RbLaIn2I6 (space group R3) / GGA-PBEsol / c33: 10.57 GPa / c44: 3.72 GPa / Hill-averaged Poisson ratio: 0.410 / polycrystalline P-wave velocity: 1.759 km s⁻¹ / polycrystalline transverse sound velocity: 0.687 km s⁻¹ / Debye temperature (elastic): 64.23 K
BaLa2SnO6 (space group R3) / GGA-PBEsol / c33: 98.68 GPa / c44: 34.02 GPa / Hill-averaged Poisson ratio: 0.347 / polycrystalline P-wave velocity: 4.825 km s⁻¹ / polycrystalline transverse sound velocity: 2.335 km s⁻¹ / Debye temperature (elastic): 306.2 K